DFT results

ordered MgYRh2Sn0.5Si1.5 (C2/m, No. 12) (P-1 chemical order, 46% hetero-pairs) was studied in r2SCAN+SOC, where its density of states within about 0.4 eV of the Fermi level equals 0.426 states/eV per atom.
ordered SrNiSn0.5Si1.5 (Cm, No. 8) (-0.75% [100] uniaxial strain) was studied in SG4, where its density of states within about 0.4 eV of the Fermi level equals 0.455 states/eV per atom.
MnSn6 (Cmcm) (at 4 GPa) was studied in SCAN+rVV10, where its density of states within about 0.4 eV of the Fermi level equals 0.520 states/eV per atom, its spin polarisation near the Fermi level equals -9.12 % and its largest spin moment on one atom equals 3.757 μB.
Within GGA-PBEsol, V3Mn2ReCo3Pt3 (P-1, No. 2) (under biaxial strain of +1.5% in the (100) plane, other dimensions fixed) (remark: doubtful) is found to have a density of states within about 0.4 eV of the Fermi level of 0.874 states/eV per atom, a spin polarisation near the Fermi level of -4.16 %, a largest spin moment on one atom of 2.384 μB, an energy relative to the unstrained cell of 10.30 meV/atom and a mean in-plane stress, positive in tension of 8.382 GPa.
Nb3HfO8 (Pmmm, No. 47) was studied in LAK, where its density of states within about 0.4 eV of the Fermi level equals 0.407 states/eV per atom.
Sn2GeTeSe3 (P1, No. 1) (P1 chemical order, 46% hetero-pairs) was studied in HSE, where its density of states within about 0.4 eV of the Fermi level equals 0.287 states/eV per atom.
Ir7Co (I4/mmm, No. 139) was studied in GGA-PBEsol, where its density of states within about 0.4 eV of the Fermi level equals 1.102 states/eV per atom, its largest spin moment on one atom equals 1.343 μB and its highest zone-centre vibration of the computed cell equals 219.2 cm⁻¹.
Within r²SCAN, Zr4MoGe3 (I4/mcm, No. 140) is found to have a density of states within about 0.4 eV of the Fermi level of 0.552 states/eV per atom, a shear modulus (Hill average) of 73.23 GPa, a Young's modulus (Hill average) of 188.6 GPa, an elastic constant C11 of 278.3 GPa, an elastic constant C12 of 107.6 GPa and an elastic constant C13 of 73.11 GPa.
Within AM05, In3Al2B2N7 (I4mm) (at 9 GPa) is found to have a density of states within about 0.4 eV of the Fermi level of 0.096 states/eV per atom.
NaCuCoTeSe (P3m1, No. 156) (lattice parameters set to NaCuMnTeSe values) was studied in SOGGA, where its density of states within about 0.4 eV of the Fermi level equals 0.870 states/eV per atom, its spin polarisation near the Fermi level equals -50.02 % and its largest spin moment on one atom equals 2.029 μB.
Within TM, MoTlOF2 (Imma, No. 74) (ordered C2/m structure) is found to have a density of states within about 0.4 eV of the Fermi level of 0.479 states/eV per atom.
Pd3Fe7 (C2/m, No. 12) (ferromagnetic configuration) was studied in LDA, where its density of states within about 0.4 eV of the Fermi level equals 1.000 states/eV per atom, its spin polarisation near the Fermi level equals -60.75 % and its largest spin moment on one atom equals 2.830 μB.
HfZrTaO6 (I4mm, No. 107) was studied in GGA-PBEsol, where its density of states within about 0.4 eV of the Fermi level equals 0.451 states/eV per atom.
Y3GaSe2 (C2/c) was studied in r²SCAN, where its density of states within about 0.4 eV of the Fermi level equals 0.301 states/eV per atom and its energy relative to the Immm order equals 7.203 meV/atom.
Within r2SCAN+rVV10, PbSi9C2 (P3m1, No. 156) is found to have a density of states within about 0.4 eV of the Fermi level of 0.146 states/eV per atom.
Mg2AgO6I (R3) (R3 order with 62% unlike pairs) was studied in TASK, where its density of states within about 0.4 eV of the Fermi level equals 0.213 states/eV per atom.